Calculated properties

K2SnO3 (Pnma) | r²SCAN (remark: or more) | largest principal effective mass of holes 50 m₀
Zr7O11N2 (P1) | a calculation of effective masses (r2SCAN on HSE06's structure, without spin-orbit coupling) (remark: or more) | largest principal effective mass of holes 50 m₀